Relaxed structures from a DFT study of Pd on Ge's site in Ge (Fd-3m); at the measured lattice

They can include metastable forms, forms that only their symmetry keeps from distorting, and reference structures, such as a clean host or a free molecule. Many lattices were held, and may come from another functional. Learned potentials proposed many of the starting structures, and made any amorphous part.

A supercell with the defect (215 Ge and 1 Pd atoms), relaxed in r2SCAN:
216
Lattice="-16.9712 0.0001 0 -0.0001 16.9732 0 0 0 -16.9735" pbc="T T T"
Ge -16.328 11.935 -16.378
Ge -16.273 0.706 -16.274
Ge -10.627 0.705 -16.272
Ge -4.944 0.709 -16.266
Ge -7.79 3.523 -16.263
Ge -13.452 3.552 -16.27
Ge -2.125 3.554 -16.263
Ge -16.295 6.423 -16.276
Ge -10.61 6.362 -16.27
Ge -4.961 6.361 -16.255
Ge -13.435 9.195 -16.283
Ge -7.779 9.189 -16.259
Ge -10.607 12.023 -16.275
Ge -13.449 14.837 -16.278
Ge -2.124 14.836 -16.265
Ge -7.785 14.86 -16.263
Ge -2.187 9.303 -16.184
Ge -4.95 12.016 -16.242
Ge -12.038 2.126 -14.861
Ge -0.71 2.13 -14.861
Ge -9.205 4.94 -14.852
Ge -14.873 4.985 -14.872
Ge -12.025 7.779 -14.861
Ge -14.887 10.585 -14.888
Ge -9.195 10.611 -14.856
Ge -12.031 13.432 -14.865
Ge -6.374 13.446 -14.85
Ge -0.721 13.374 -14.897
Ge -14.861 16.254 -14.866
Ge -9.209 16.274 -14.856
Ge -3.537 16.261 -14.852
Ge -6.37 2.114 -14.849
Ge -3.547 4.952 -14.839
Ge -6.378 7.769 -14.838
Ge -0.77 7.801 -14.848
Ge -3.632 10.586 -14.753
Ge -13.448 0.703 -13.45
Ge -13.462 12.021 -13.462
Ge -16.274 14.819 -13.467
Ge -7.789 0.703 -13.435
Ge -2.123 0.709 -13.444
Ge -10.623 3.529 -13.44
Ge -4.959 3.526 -13.43
Ge -16.272 3.552 -13.448
Ge -13.448 6.373 -13.445
Ge -7.795 6.355 -13.434
Ge -2.13 6.357 -13.421
Ge -16.288 9.184 -13.445
Ge -10.614 9.194 -13.445
Ge -5.019 9.174 -13.367
Ge -7.784 12.02 -13.434
Ge -2.148 12.018 -13.432
Ge -10.621 14.852 -13.447
Ge -4.955 14.852 -13.433
Ge -14.858 2.127 -12.042
Ge -9.2 2.123 -12.024
Ge -3.54 2.114 -12.019
Ge -6.37 4.949 -12.019
Ge -0.721 4.939 -12.014
Ge -12.035 4.952 -12.034
Ge -14.865 7.779 -12.028
Ge -9.204 7.778 -12.022
Ge -3.549 7.768 -12.009
Ge -12.036 10.602 -12.04
Ge -6.403 10.609 -11.985
Ge -0.721 10.607 -12.027
Ge -14.86 13.431 -12.034
Ge -9.202 13.44 -12.034
Ge -3.54 13.447 -12.011
Ge -12.03 16.27 -12.037
Ge -6.371 16.265 -12.018
Ge -0.714 16.255 -12.042
Ge -16.266 0.707 -10.627
Ge -10.611 0.703 -10.613
Ge -4.954 0.703 -10.6
Ge -13.441 3.529 -10.621
Ge -7.784 3.534 -10.604
Ge -2.125 3.522 -10.598
Ge -16.276 6.357 -10.612
Ge -10.619 6.36 -10.614
Ge -4.955 6.355 -10.592
Ge -13.447 9.193 -10.617
Ge -7.8 9.19 -10.589
Ge -2.13 9.188 -10.607
Ge -16.277 12.02 -10.613
Ge -10.615 12.025 -10.622
Ge -4.957 12.021 -10.601
Ge -7.782 14.844 -10.607
Ge -13.441 14.855 -10.624
Ge -2.126 14.862 -10.601
Ge -12.021 2.125 -9.203
Ge -6.364 2.123 -9.188
Ge -0.713 2.111 -9.188
Ge -14.854 4.943 -9.206
Ge -3.538 4.938 -9.184
Ge -9.194 4.956 -9.194
Ge -12.023 7.782 -9.202
Ge -6.369 7.777 -9.185
Ge -0.708 7.779 -9.197
Ge -14.85 10.615 -9.203
Ge -9.195 10.61 -9.192
Ge -3.534 10.611 -9.193
Ge -12.021 13.444 -9.211
Ge -6.357 13.441 -9.185
Ge -0.705 13.447 -9.198
Ge -14.85 16.275 -9.211
Ge -9.19 16.266 -9.197
Ge -3.534 16.275 -9.178
Ge -13.434 0.711 -7.788
Ge -7.775 0.703 -7.776
Ge -2.117 0.706 -7.76
Ge -16.262 3.537 -7.776
Ge -10.604 3.535 -7.783
Ge -4.949 3.529 -7.763
Ge -13.435 6.355 -7.794
Ge -7.774 6.36 -7.767
Ge -2.12 6.36 -7.779
Ge -16.261 9.195 -7.788
Ge -10.593 9.192 -7.792
Ge -4.946 9.193 -7.776
Ge -13.428 12.029 -7.795
Ge -7.767 12.025 -7.77
Ge -2.114 12.023 -7.782
Ge -16.261 14.865 -7.791
Ge -10.602 14.85 -7.785
Ge -4.943 14.852 -7.766
Ge -14.847 2.125 -6.367
Ge -9.184 2.126 -6.366
Ge -12.016 4.952 -6.369
Ge -6.354 4.952 -6.351
Ge -0.706 4.964 -6.355
Ge -14.841 7.779 -6.38
Ge -9.184 7.783 -6.361
Ge -3.53 7.777 -6.367
Ge -11.985 10.622 -6.402
Ge -6.348 10.602 -6.35
Ge -0.693 10.616 -6.369
Ge -9.176 13.445 -6.365
Ge -3.522 13.431 -6.356
Ge -14.836 13.459 -6.392
Ge -12.012 16.274 -6.375
Ge -6.352 16.271 -6.356
Ge -0.698 16.262 -6.355
Ge -3.528 2.127 -6.347
Ge -10.598 0.711 -4.952
Ge -13.433 3.541 -4.952
Ge -13.369 9.181 -5.019
Ge -2.108 9.193 -4.958
Ge -16.238 12.043 -4.979
Ge -10.593 12.029 -4.957
Ge -13.426 14.862 -4.96
Ge -16.263 0.715 -4.947
Ge -4.938 0.704 -4.937
Ge -7.766 3.53 -4.944
Ge -2.118 3.552 -4.934
Ge -16.257 6.388 -4.94
Ge -10.592 6.355 -4.95
Ge -4.942 6.373 -4.938
Ge -7.769 9.194 -4.937
Ge -4.924 12.021 -4.925
Ge -2.109 14.841 -4.943
Ge -7.763 14.855 -4.944
Ge -14.739 10.639 -3.649
Ge -12.018 2.125 -3.539
Ge -6.346 2.127 -3.527
Ge -0.704 2.13 -3.53
Ge -9.18 4.945 -3.53
Ge -14.85 4.962 -3.538
Ge -3.515 4.985 -3.513
Ge -12.008 7.78 -3.546
Ge -6.356 7.78 -3.52
Ge -0.679 7.842 -3.504
Ge -9.185 10.616 -3.535
Ge -3.497 10.584 -3.502
Ge -6.353 13.43 -3.526
Ge -0.695 13.412 -3.529
Ge -11.999 13.456 -3.547
Ge -14.842 16.275 -3.544
Ge -9.177 16.275 -3.535
Ge -3.521 16.254 -3.527
Ge -16.184 9.38 -2.214
Ge -13.438 0.714 -2.123
Ge -7.761 0.707 -2.12
Ge -2.114 0.705 -2.113
Ge -10.61 3.538 -2.125
Ge -16.27 3.553 -2.117
Ge -4.941 3.552 -2.114
Ge -13.452 6.391 -2.13
Ge -7.772 6.359 -2.109
Ge -2.111 6.424 -2.091
Ge -10.601 9.196 -2.124
Ge -4.936 9.185 -2.096
Ge -1.998 11.938 -2.072
Ge -13.415 12.042 -2.146
Ge -7.773 12.019 -2.109
Ge -16.252 14.846 -2.134
Ge -4.918 14.816 -2.112
Ge -10.596 14.865 -2.125
Ge -14.856 2.13 -0.711
Ge -9.2 2.112 -0.703
Ge -3.527 2.13 -0.705
Ge -6.37 4.942 -0.691
Ge -12.033 4.965 -0.711
Ge -0.709 4.974 -0.706
Ge -14.892 7.847 -0.737
Ge -9.191 7.78 -0.707
Pd -0.714 10.429 -0.705
Ge -12.021 10.616 -0.722
Ge -6.357 10.608 -0.695
Ge -14.868 13.405 -0.717
Ge -9.189 13.445 -0.71
Ge -3.485 13.37 -0.698
Ge -0.703 16.248 -0.712
Ge -12.033 16.26 -0.715
Ge -6.344 16.254 -0.702
Ge -3.528 7.809 -0.64
